DFT results

SnReO3 (space group R-3), temperature: 300 by r2SCAN+rVV10 -> c-axis lattice thermal conductivity at 300 K from the Boltzmann transport equation with r2SCAN 3.24 W/m-K
Bi4As4O11S (space group P-1) by r2SCAN, of the electrons alone, at long wavelengths -> birefringence Δn 0.454, refractive index 2.456
TlSn2Br5 (space group I4/mcm), (114) surface by r2SCAN+rVV10 -> γ_surf 0.22 J m⁻²
TlCuO (space group P2_1/m) by Boltzmann equation in r2SCAN+U+rVV10 -> coherence fraction κ_C/κ_L at 300 K (r2SCAN+U, BTE) 28.89 %, lattice thermal conductivity along the least conductive direction at 300 K (BTE, r2SCAN+U) 0.51 W/m-K, κ_lat anisotropy ratio (max/min) at 300 K from BTE calculations using r2SCAN with a Hubbard U correction 1.84, mean relative phonon linewidth at 300 K (BTE, r2SCAN+U) 6.36 %, average lattice thermal conductivity at 300 K from the Boltzmann transport equation with r2SCAN+U 0.75 W/m-K
ordered Zr0.5Ti0.5 (space group Pmma) by PBEsol, from the Fermi surface -> average unscreened plasma frequency 3.81 eV
AgCuB2Se4 (space group P222_1) by phonons at Γ and the response to a field (r2SCAN) -> relative permittivity ε_r (static, AMSET input) 10.2, polar phonon effective energy ħω_eff 32 meV
ScGeAsTe4 (space group Pnma) by HSE06 -> calculated electronic band gap 0.57 eV
LiCuO2 (space group C2/m) by HSE06 -> ω of the strongest Raman mode in HSE06 653 cm⁻¹, absolute Raman efficiency of the dominant line above 50 cm⁻¹ at the HSE06 level 2228.6 10⁻⁹ per cm and steradian, HSE06 differential Raman cross section per unit volume summed over all non-LO lines above 50 cm⁻¹ 3342.4 10⁻⁹ per cm and steradian, integrated intensity of the strongest Raman mode normalized to the total spectral area, calculated with HSE06 67 %, HSE06 maximum zone-center phonon frequency without the non-analytical term correction 696 cm⁻¹
LaScGaN3 (space group Cc) by r2SCAN -> enthalpy of formation -1.31 eV per atom
HgTiO3 (space group R-3) by HSE06, on the structure from r2SCANh -> HSE06 electronic dielectric constant 5.59
K2Cd2Te3 (space group P4_12_12) by r2SCAN+rVV10 -> net spin moment 0.00 μB/atom
B2O3 (space group Pbcn) by r2SCAN -> high-frequency dielectric constant ε_∞ (r2SCAN) 2.89